Calculations on HNaSeZn [R-3m] (evaluated at temperature T = 300 K) with r2SCAN yield an ω at 50% κph accumulation (100 nm grains) of 64 cm^-1 and an ω at 90% κph accumulation (100 nm grains) of 96 cm^-1.
Calculations on BiF₈Ta [P2₁/m] with r²SCAN+rVV10 and r²SCAN yield a conduction-band Fröhlich electron–phonon coupling constant of 13.6, a hole polaron coupling constant (Froehlich alpha) of 14.5 and an average LO phonon energy of 43 meV.